DFT results

HSE06 ΔSCF on r2SCAN+rVV10 geometries gives a surface O atom (bonded to H and Si, and to Sr of the adsorbate; 0.4 Å below the adsorbate-free surface's top heavy atom) beside intact adsorbed Sr(C5Me5)2 on α-cristobalite SiO2(101) with 4.9 single silanols per nm² (coverage 0.61 per nm²) (remark: its lab check passed, but had no case like this; at best metastable, as a reacted form is lower) a core-level O 1s binding energy (from the vacuum level of the adsorbate-free surface, calibrated to one measured line) of 537.22 eV and a core-level O 1s binding-energy shift (relative to the substrate's own line) of -0.73 eV.
PBEsol ΔSCF on r2SCAN+rVV10 geometries gives a surface O atom (bonded to H and Hf, and to Hf of the adsorbate; 0.8 Å above the adsorbate-free surface's top heavy atom) beside the adsorbed product of the step O-H* + (O)2Hf(NEtMe)2* → (O)3Hf(NEtMe)* + HNEtMe (earlier: Hf(NEtMe)4 binds at O-H and loses NEtMe as HNEtMe, then the grafted group loses NEtMe as HNEtMe to another O-H) on hydroxylated monoclinic HfO2(001), with 7.6 bridging OH per nm² (coverage 0.95 per nm²) (remark: its lab check passed, but had no case like this; the product may have lower forms) a core-level O 1s binding energy (from the vacuum level of the adsorbate-free surface, calibrated to one measured line) of 537.02 eV and a core-level O 1s binding-energy shift (relative to the substrate's own line) of 1.61 eV.